Calculated properties

According to r2SCAN + T-matrix and Boltzmann transport, Mn on In's site in bixbyite In2O3 (Ia-3) (C2-symmetric In site, charge +2, 2 unpaired electrons, no free-carrier scattering, 1e20 defects/cm³, 300 K, relaxation-time approximation) (remark: this method missed its lab check on dopants that give free carriers; the defect's scattering is probably a little low; leaves out scattering by the defect's spin or reorientation; sensitive to a small gap between the defect's levels) has a phonon frequency (below which 50% of the heat is carried) of 1.4 THz and a phonon mean free path (below which 50% of the heat is carried) of 130 nm.
At the PBEsol (partly with r2SCAN force constants) + T-matrix and Boltzmann transport level, cobalt in an interstitial position in β-silicon carbide (charge state -1, free-carrier scattering neglected, defect concentration 1 × 10²⁰ cm⁻³, T = 300 K, RTA) (remark: the same calculation in r2SCAN missed its lab check on dopants that give free carriers; the defect's scattering is probably a little low; may not be converged in the phonon mesh) shows a phonon frequency (below which 50% of the heat is carried) of 2.7 THz and a phonon mean free path (below which 50% of the heat is carried) of 870 nm.